Calculated properties

MACE-MPA-0 (machine-learned potential) run on AgAuNi4Sn4 (Pm) finished: arithmetic mean of the Voigt and Reuss shear moduli = 42.02 GPa, Hill Young's modulus EH = 111.3 GPa
DFT (PBE) run on Sn2Si6GeC7 (Imm2) finished: mean bond length at the C site for 4-fold coordination = 2.025 angstrom
DFT (PBEsol) run on Ge2SbGaTe5 (P3m1), Cd dopant on a Ga site, 1 in 4 finished: density of electronic states g(E) within roughly 0.4 eV on either side of the Fermi level = 0.336 states/eV per atom
PBE+D3(BJ) run on 3R-MoSSe (R3m), ultrathin sheet, 3 layers finished: cleaving energy = 0.64 J m-2
DFT (PBEsol) run on BeCoNiGe(110) slab (F-43m), 5.8 Å film finished: density of electronic states g(E) within roughly 0.2 eV on either side of the Fermi level = 0.531 states/eV per atom, maximum atom-resolved spin moment = 0.000 μB
PBE+D3(BJ) run on lautite (CuAsS) (Pnma), (010) surface, 7.5 Å film finished: density of electronic states g(E) within roughly 0.2 eV on either side of the Fermi level = 0.306 states/eV per atom
DFT (PBEsol) run on ZnSiPAs(010) slab (Cc), 3.9 Å film finished: valence band maximum below the vacuum level = 5.65 eV
DFT (PBEsol) run on Na3Bi (Fm-3m), neutral Bi-site vacancy, 32-atom cell finished: theoretical highest occupied to lowest unoccupied eigenvalue gap = 0.000 eV
SevenNet-0 (machine-learned potential) run on Ga4SbAs3 (P-43m) finished: frequency of the highest optical mode at Γ in the computed cell = 203.3 cm^-1, alloy formation enthalpy from the F-43m parent compounds GaSb and GaAs = 13.59 meV/atom
r2SCAN+rVV10+SOC run on CaPtGa(010) slab (Pnma), 8.8 Å film (remark: doubtful: it includes the strain energy of another functional's geometry) finished: surface formation energy = 1.26 J m-2
DFT (PBE) run on 1T-HfS2 (P-3m1), sheet, 4 layers finished: conduction band minimum below the vacuum level = 5.32 eV
vdW-DF-C09 run on anatase-type ZrO2, Y dopant on a Zr site, 1 in 10 finished: net spin magnetic moment per cell = 1 μB, maximum atom-resolved spin moment = 0.098 μB